Calculations on AgMnF6 (P-1) with r2SCAN+rVV10 (remark: the magnetic order is undecided) yield a total magnetic moment per atom of 0.2 μ_B/atom.
Calculations on LaCoGe<sub>3</sub> (I4mm, no. 107) with DFT-PBE yield a total magnetic moment per atom of 0.0 μ_B/atom.
Calculations on LiSr2NpO6 (P21/c) with DFT-PBE yield a total magnetic moment per atom of 0.0 μ_B/atom.
Calculations on TlBe2I5 (P31m) with DFT-PBE yield a total magnetic moment per atom of 0.0 μ_B/atom.